Calculated properties

r2SCAN+rVV10 run on Bi3InS6 (bismuth indium sulfide) [#160] finished: rms displacement along one axis at 298 K (Bi) = 0.107 Å, rms displacement along one axis at 298 K (In) = 0.123 Å, rms displacement along one axis at 298 K (S) = 0.111 Å
r²SCAN run on LaFeGe3 (lanthanum iron germanide) [#107] finished: rms displacement along one axis at 298 K (La) = 0.082 Å, rms displacement along one axis at 298 K (Fe) = 0.072 Å, rms displacement along one axis at 298 K (Ge) = 0.088 Å